Simulation summary

gaseous GaBr2(PMe3) (name: dibromo(trimethylphosphine)gallium) was studied in ωB97M-V//ωB97X-D3(BJ) (remark: not checked against measurements), where its adiabatic ionization energy equals 5.95 eV. Within ωB97M-V//ωB97X-D3(BJ), gaseous MoO(OiPr) (name: isopropoxooxomolybdenum) (remark: not checked against measurements) is found to have an adiabatic ionization energy of 7.45 eV. Within ωB97M-V//ωB97X-D3(BJ), gaseous As(iPr) (name: isopropylarsenic) (remark: not checked against measurements) is found to have an adiabatic ionization energy of 7.82 eV. gaseous SnCl2(NMe2) (name: dichloro(dimethylamido)tin) was studied in ωB97M-V//ωB97X-D3(BJ) (remark: not checked against measurements), where its adiabatic ionization energy equals 7.99 eV, its vertical electron affinity equals 2.54 eV, its adiabatic electron affinity equals 3.13 eV and its anion vertical detachment energy equals 3.77 eV. gaseous ReO3 (name: rhenium trioxide) was studied in r2SCAN-D4//ωB97X-D3(BJ) (remark: not checked against measurements), where its adiabatic ionization energy equals 10.47 eV, its vertical electron affinity equals 3.01 eV, its adiabatic electron affinity equals 3.24 eV and its anion vertical detachment energy equals 3.42 eV. Within ωB97M-V//ωB97X-D3(BJ), gaseous HOSFO (remark: not checked against measurements) is found to have an adiabatic ionization energy of 11.24 eV. Within ωB97M-V//ωB97X-D3(BJ), gaseous Ti (name: titanium atom) (remark: not checked against measurements; a ground state's spin is unsure) is found to have an adiabatic ionization energy of 6.60 eV. Within ωB97M-V//ωB97X-D3(BJ), gaseous RuOF2 (name: difluorooxoruthenium) (remark: not checked against measurements; a ground state's spin is unsure) is found to have an adiabatic ionization energy of 10.87 eV. Within ωB97M-V//ωB97X-D3(BJ), gaseous NiF(acac) (name: (acetylacetonato)fluoronickel) (remark: not checked against measurements; a ground state's spin is unsure; spin-contaminated) is found to have an adiabatic ionization energy of 8.79 eV. gaseous AlEt2 (name: diethylaluminium) was studied in PBE0-D3(BJ)//ωB97X-D3(BJ), where its adiabatic ionization energy equals 6.08 eV. gaseous SiH3CH2SiHCH3 was studied in ωB97M-V//ωB97X-D3(BJ) (remark: not checked against measurements), where its adiabatic ionization energy (the cation is rearranged) equals 6.12 eV. Within r2SCAN-D4//ωB97X-D3(BJ), gaseous CCl2Br (name: bromodichloromethyl radical) is found to have an adiabatic ionization energy of 7.95 eV.